DFT results

TiGeSi(111) (Cmcm, orthorhombic)
functional: DFT-r2SCAN
work function Φ: 4.3 eV

2H-NbTe2(0001) (P6_3/mmc, hexagonal)
functional: r2SCAN+rVV10
work function Φ: 5.2 eV

LaOsO3 (Pnma), (001) surface
functional: DFT-r2SCAN
work function Φ: 3.8 eV

Mn2CoAs3(10-16) (P6_3/mmc, hexagonal)
functional: DFT-r2SCAN
work function Φ: 4.6 eV

BaCuGa(11-24) (P6_3/mmc, hexagonal)
functional: DFT-r2SCAN
work function Φ: 2.7 eV

LuGa3 (P63/mmc), (10-10) surface
functional: DFT-r2SCAN
work function Φ: 4.5 eV

Ta3Re2(107) (I4/mmm, tetragonal)
functional: DFT-PBEsol
work function Φ: 4.5 eV

Al5Ge(111) (Cmmm, orthorhombic)
functional: DFT-r2SCAN
work function Φ: 4.1 eV

Ta4CN3 (P-6m2), (11-20) surface
functional: DFT-r2SCAN
work function Φ: 4.5 eV

TiCr2 (P4/nmm), (001) surface
functional: DFT-r2SCAN
work function Φ: 3.7 eV

BaZr5P6(10-10) (P-3m1, trigonal)
functional: DFT-r2SCAN
work function Φ: 3.7 eV

WMoB2(110) (I4_1md, tetragonal)
functional: DFT-r2SCAN
work function Φ: 4.7 eV

NdThCN (P4/nmm), (001) surface
functional: DFT-r2SCAN
work function Φ: 1.9 eV

Fe12CN2(2-1-11) (P312, trigonal)
functional: DFT-r2SCAN
work function Φ: 4.2 eV

Y3Ge8(107) (Immm, orthorhombic)
functional: DFT-r2SCAN
work function Φ: 4.0 eV

LaGa4Ge2(100) (C2, monoclinic)
functional: DFT-r2SCAN
work function Φ: 3.9 eV

Co3GaB(210) (Pm-3m, cubic)
functional: DFT-r2SCAN
work function Φ: 4.8 eV

Ni2In3(10-10) (P-3m1, trigonal), spin-paired calculation
functional: DFT-r2SCAN
work function Φ: 4.3 eV

Mo3Ga3Ge2As(20-1) (C2, monoclinic)
functional: r2SCAN+rVV10
work function Φ: 4.6 eV

Ni3Hg2Ga2(001) (I4/mmm, tetragonal), spin-paired calculation
functional: DFT-r2SCAN
work function Φ: 4.3 eV

Zr2Se(100) (Pnnm, orthorhombic)
functional: DFT-r2SCAN
work function Φ: 3.8 eV

La3GeC (Pm-3m), (210) surface
functional: r2SCAN+rVV10
work function Φ: 2.5 eV

AuHf4Te8(0001) (P-3m1, trigonal)
functional: DFT-r2SCAN
work function Φ: 4.4 eV

C11b MoGe2(101)
functional: r2SCAN+rVV10
work function Φ: 5.0 eV